Computed values

When L21 AlMnAu$_2$ is calculated with DFT (r2SCAN) (remark: the magnetic order is undecided), the net magnetic moment μ is 1.03 μB per atom. As measured, AlMnAu2 (Fm-3m) has a saturation moment per atom of 1.05 μB (L21, spontaneous magnetisation at 4.2 or 5 K).
We ran isotropic Eliashberg theory in r2SCAN on Heusler InPd$_2$Sc [Fm$\bar{3}$m] and found that its superconducting transition temperature from isotropic Eliashberg theory is 0.4 K.
We ran r2SCAN+rVV10 on HfTa2Te6 [C2/m] and found that its density is 8.61 g/cc, its energy above the convex hull of competing phases is 29 meV per atom, its energy of cohesion is 4.85 eV/atom and its D(E$_F$) is 0.40 per eV per atom.
We ran DFT (r2SCAN) on hexagonal NaK$_2$As [P6$_3$/mmc] and found that its mean atomic volume is 32.2 Å³ per atom.